When a F atom occupying a Se lattice site in monoclinic gallium selenide (C2/m) (site 4i at 0.34 0 0.94, in the growth that favours it most) is calculated with r²SCAN+rVV10 with HSE06 band edges (remark: further charges may be stable), the defect formation energy ΔH_D,q (q = +1, E_F = E_V) is 0.59 eV, the defect formation energy ΔH_D,q (q = 0, E_F = E_V) is 1.85 eV, the defect formation energy ΔH_D,q (q = -1, E_F = E_V) is 2.94 eV, the defect formation energy ΔH_D,q (q = -2, E_F = E_V) is 5.25 eV and the defect formation energy ΔH_D,q (q = -3, E_F = E_V) is 7.35 eV. When S vacancy in HgCd2SeS2 (Cmc21) is calculated with DD-RSH-CAM (remark: further charges may be stable), the E(2+/0) - E_VBM is 1.18 eV and the E_CBM - E(2+/0) is 0.62 eV. We ran r²SCAN+U on the (101) surface of rutile MnF2 (P42/mnm) (ending in F over Mn, from the bulk band edges) and found that its E_vac − E_VBM is 6.40 eV. When N on O's site in BaHfSi3O9 (P-6c2) (site 6k at 0.42 0.28 0.25, in the growth that favours it most) is calculated with r²SCAN with HSE06 band edges (remark: further charges may be stable), the E_form (E_F at midgap) is 1.54 eV. When a Mg atom occupying a Si lattice site adjacent to interstitial O in beta-silicon nitride is calculated with HSE06 hybrid DFT (remark: Mg_Si–O_i can rearrange into a lower defect), the E(−/2−) - E_VBM is 1.78 eV and the E_CBM - E(−/2−) is 3.99 eV. When the (0001) surface of rhombohedral KTe₃O₆F (R3̄) (K-terminated, with 3 O beneath) is calculated with r2SCAN meta-GGA, the outward displacement of the outermost K atoms relative to the slab centre is -0.29 angstrom. When a C atom occupying an O lattice site in triclinic Y₂MoO₁₂Se₃ (P1̄) (site 2i at 0.08 0.6 0.38, in the growth that favours it most) is calculated with r²SCAN with HSE06 band edges (remark: further charges may be stable), the defect formation energy ΔH_D,q (q = -2, E_F = E_V) is 12.71 eV. We ran r2SCAN meta-GGA on the (111) surface of Cu3Si (Pm-3m) (ending in Cu3Si over Cu3Si) and found that its surface energy per unit area is 1.20 J/m2.